Compound & Symmetry & Theory & Average distance d$_{avg}$ from Tl to the 9 nearest atoms [Å] \\
\hline
La6Tl3In & Pmm2 & r²SCAN & 3.383 \\